Computed values

Task: estimate the ωB97M-V//ωB97X-D3(BJ) result for the gas-phase ion-pair formation e⁻ + MgCp(tBu) → Mg(tBu)⁺ + Cp⁻ + e⁻ (remark: not checked against measurements).
Answer: thermodynamic energy threshold E_thr at 0 K 7.99 eV

Task: estimate the CCSD(T)//ωB97X-D3(BJ) result for the gas-phase ion-pair formation e⁻ + HfF2(NMe2) → HfF2⁻ + NMe2⁺ (rearranged) + e⁻ (remark: not checked against measurements).
Answer: thermodynamic energy threshold E_thr at 0 K 8.78 eV

Task: estimate the CCSD(T)//ωB97X-D3(BJ) result for the gas-phase dissociative electron attachment e⁻ + CrCp(OH) → Cr(OH) + Cp⁻ (remark: not checked against measurements).
Answer: thermodynamic energy threshold E_thr at 0 K 1.76 eV

Q: What does CCSD(T)//ωB97X-D3(BJ) give for the gas-phase dissociative ionization e⁻ + GeCl3(NHMe) → GeCl2(NHMe) + Cl⁺ + 2 e⁻ (remark: not checked against measurements)?
A: The thermodynamic energy threshold E_thr at 0 K is 16.79 eV.

Task: estimate the CCSD(T)//ωB97X-D3(BJ) result for the gas-phase ion-pair formation e⁻ + LaH(NMe2)2 → La(NMe2)2⁺ + H⁻ + e⁻ (remark: not checked against measurements).
Answer: thermodynamic energy threshold E_thr at 0 K 6.76 eV

Task: estimate the PBE0-D3(BJ)//ωB97X-D3(BJ) result for the gas-phase dissociative electron attachment e⁻ + CrO2(OH)(OtBu) → CrO(OH)(OtBu) + O⁻ (remark: not checked against measurements; the double hybrid and the other functionals disagree).
Answer: thermodynamic energy threshold E_thr at 0 K 2.73 eV

Q: What does CCSD(T)//ωB97X-D3(BJ) give for the gas-phase ion-pair formation e⁻ + InCl3(NCMe) → InCl3⁻ + MeCN⁺ + e⁻ (NCMe: acetonitrile) (remark: not checked against measurements)?
A: The thermodynamic energy threshold E_thr at 0 K is 10.68 eV.

Q: What does PBE0-D3(BJ)//ωB97X-D3(BJ) give for the gas-phase dissociative electron attachment e⁻ + Mo(PMe3)2 → Mo(PMe3)⁻ (as loosely held pieces) + PMe3 (remark: not checked against measurements)?
A: The thermodynamic energy threshold E_thr at 0 K is 0.77 eV.

Task: estimate the CCSD(T)//ωB97X-D3(BJ) result for the gas-phase dipolar dissociation e⁻ + Ru(CO)3(PH3) → Ru(CO)3⁻ + PH3⁺ + e⁻ (remark: not checked against measurements; some of this molecule's thresholds have a large triples correction).
Answer: thermodynamic energy threshold E_thr at 0 K 9.62 eV

Q: What does CCSD(T)//ωB97X-D3(BJ) give for the gas-phase dissociative electron attachment e⁻ + MoCpMe(CO) → MoCp(CO) + CH3⁻ (remark: not checked against measurements; some of this molecule's thresholds have a large triples correction; a ground state's spin is unsure)?
A: The thermodynamic energy threshold E_thr at 0 K is 2.35 eV.

Q: What does ωB97M-V//ωB97X-D3(BJ) give for the gas-phase dissociative ionization e⁻ + MnCp(CO)2(NH3) → MnCp(CO)(NH3)⁺ + CO + 2 e⁻ (remark: not checked against measurements; a ground state's spin is unsure)?
A: The thermodynamic energy threshold E_thr at 0 K is 6.65 eV.

Q: What does r²SCAN-D4//ωB97X-D3(BJ) give for the gas-phase ion-pair formation e⁻ + SbMe2(tBu) → SbMe2⁻ + tBu⁺ + e⁻ (remark: not checked against measurements)?
A: The thermodynamic energy threshold E_thr at 0 K is 7.87 eV.

Q: What does r²SCAN-D4//ωB97X-D3(BJ) give for the gas-phase dissociative electron attachment e⁻ + Ni(OH)(iPr-amd) → Ni(iPr-amd) + OH⁻ (iPr-amd: N,N'-diisopropylacetamidinato) (remark: not checked against measurements)?
A: The thermodynamic energy threshold E_thr at 0 K is 2.48 eV.

Task: estimate the ωB97M-V//ωB97X-D3(BJ) result for the gas-phase ion-pair formation e⁻ + MgPhCl → MgCl⁻ + Ph⁺ + e⁻ (remark: not checked against measurements).
Answer: thermodynamic energy threshold E_thr at 0 K 9.63 eV

Task: estimate the PBE0-D3(BJ)//ωB97X-D3(BJ) result for the gas-phase dissociative ionization e⁻ + Mg(iPr)2 → Mg(iPr)⁺ + iPr + 2 e⁻ (remark: not checked against measurements).
Answer: thermodynamic energy threshold E_thr at 0 K 8.22 eV

Task: estimate the r²SCAN-D4//ωB97X-D3(BJ) result for the gas-phase dissociative ionization e⁻ + Y(OH)(OiPr)2 → Y(OH)(OiPr) + OiPr⁺ (rearranged) + 2 e⁻ (remark: not checked against measurements).
Answer: thermodynamic energy threshold E_thr at 0 K 10.28 eV

Task: estimate the B2GP-PLYP-D3(BJ)//ωB97X-D3(BJ) result for the gas-phase dissociative ionization e⁻ + Y(OAc)3 → Y(OAc)2⁺ + OAc + 2 e⁻ (remark: not checked against measurements).
Answer: thermodynamic energy threshold E_thr at 0 K 11.36 eV

Task: estimate the B2GP-PLYP-D3(BJ)//ωB97X-D3(BJ) result for the gas-phase ion-pair formation e⁻ + Si(OMe)3(Me-amd) → Si(OMe)2(Me-amd)⁺ + OCH3⁻ + e⁻ (Me-amd: N,N'-dimethylacetamidinato) (remark: not checked against measurements).
Answer: thermodynamic energy threshold E_thr at 0 K 7.47 eV

Task: estimate the PBE0-D3(BJ)//ωB97X-D3(BJ) result for the gas-phase dissociative ionization e⁻ + WCl5(py) → WCl4(py)⁺ + Cl + 2 e⁻ (py: pyridine) (remark: not checked against measurements).
Answer: thermodynamic energy threshold E_thr at 0 K 10.01 eV

Task: estimate the CCSD(T)//ωB97X-D3(BJ) result for the gas-phase dissociative electron attachment e⁻ + ZnMe(iBu) → ZnMe + iBu⁻ (remark: not checked against measurements).
Answer: thermodynamic energy threshold E_thr at 0 K 3.05 eV

Q: What does CCSD(T)//ωB97X-D3(BJ) give for the gas-phase dissociative ionization e⁻ + Ta(vinyl)Cl4 → Ta(vinyl)Cl3 + Cl⁺ + 2 e⁻ (remark: not checked against measurements)?
A: The thermodynamic energy threshold E_thr at 0 K is 16.66 eV.

Q: What does ωB97M-V//ωB97X-D3(BJ) give for the gas-phase dissociative electron attachment e⁻ + PdH(hfac) → Pd(hfac) + H⁻ (hfac: hexafluoroacetylacetonato) (remark: not checked against measurements)?
A: The thermodynamic energy threshold E_thr at 0 K is 1.30 eV.

Task: estimate the ωB97M-V//ωB97X-D3(BJ) result for the gas-phase ion-pair formation e⁻ + As(SMe)3 → As(SMe)2⁺ + SMe⁻ + e⁻ (remark: not checked against measurements).
Answer: thermodynamic energy threshold E_thr at 0 K 7.44 eV

Task: estimate the ωB97M-V//ωB97X-D3(BJ) result for the gas-phase dissociative electron attachment e⁻ + WCl5(NEt2) → WCl4(NEt2)⁻ + Cl (remark: not checked against measurements; far from the other functionals).
Answer: thermodynamic energy threshold E_thr at 0 K -1.07 eV